aqueous oxidation of the Si-Si bond of Si(OH)3-SiH2BH3⁻ (a cluster model of boron-doped silicon) by peracetic acid, microsolvated by 3 additional waters, 1 mol/L etchant, concerted oxidation by ωB97M-V/C-PCM//B3LYP-D4 (remark: this method missed its lab check) => Gibbs energy barrier at 25 °C (largest rise from the reactants or any minimum reached first) 96.6 kJ/mol, log10 of the Eyring rate per bond in s⁻¹ (25 °C, 1 mol/L of etchant) -4.1
aqueous hydrolysis of the silicon model compound SiH<sub>2</sub>(OH)-SiH<sub>2</sub>F at the Si-Si bond, neat H₂O, associative path, 3 added explicit H₂O by ωB97M-V/SMD//B3LYP-D4 (remark: this method missed its lab check) => Gibbs energy barrier at 25 °C (largest rise from the reactants or any minimum reached first) 99.5 kJ/mol, log10 of the Eyring rate per bond in s⁻¹ (25 °C, in pure water) -4.6